First-principles data

formula & space group & system & method & remark & avg. NN distance r$_{NN}$ [Å] & shortest Cr nearest-neighbour distance [Å] \\
\hline
cubic Cr$_{7}$Ge & #200 & biaxially strained by -1% in the (111) plane & r2SCAN meta-GGA & doubtful & 2.297 & 2.225 \\